Calculated properties

| compound | symmetry | theory | result |
|---|---|---|---|
| C32H20Co2N2O8 | C2/m | r2SCAN+rVV10 | me* (11° from [001]) 2.5 m_0; me* at 11° from the (100) plane normal 5.8 m_0; conduction-band effective mass along b 16 m_0 |
| B1 Be1 Li1 O3 | P-1 | DFT (r2SCAN) | me* (13° from [001]) 0.43 m_0; me* at 20° from the (100) plane normal 0.77 m_0; electron effective mass at 22° from the b axis 0.95 m_0 |
| Gd1 S3 Tl1 Zn1 | Cmcm | r2SCAN+rVV10 | electron m* (∥ a) 1.4 m_0; conduction-band effective mass along b 3.0 m_0; electron effective mass along [001] 3.1 m_0 |
| Br6 Cs1 Ge1 Y1 | P312 | r2SCAN+rVV10 | in-plane (ab) electron effective mass 2.0 m_0; electron effective mass along [001] 3.1 m_0 |